First-principles data

At the SCAN level, NbMoCo$_{2}$ (Cmmm) shows a calculated band gap E$_{g}$ of 0.00 eV.
At the WC level, fluorite-type germanium(IV) oxide shows a total energy with respect to the Fd-3m structure of 165.3 meV per atom.